First-principles data

Within PET-OMAD-S (machine-learned potential), monoclinic Ga2Ge (C2/m, #12) is found to have a bulk elastic modulus of 61 GPa. rhombohedral Sr3CdIn6O12Te (R3m, #160) was studied in PBEsol, where its Voigt–Reuss–Hill shear modulus equals 8.32 GPa, its VRH Young's modulus equals 23.53 GPa, its frequency of the highest optical mode at Γ in the computed cell equals 652.0 cm⁻¹, its Sr4In6O12Te–Cd4In6O12Te mixing energy (I-43m endmembers as reference) equals -3.425 meV per atom, its Hill-averaged Poisson ratio equals 0.414 and its longitudinal sound speed in the polycrystalline material equals 3.529 km s⁻¹.